DFT-PBE run on CuHfN2 (P3m1), -4.5% uniaxial strain along [0001] finished: V/N = 12 Å³ per atom
SCAN run on rock-salt RbCl, at 1.5 GPa finished: computed bandgap = 5.8 eV; vs experimental value: RbCl (rocksalt, Fm-3m) at ambient pressure: band gap 8.2 eV (80 K, direct, Γ15(3/2)-Γ1 interband threshold, optical absorption)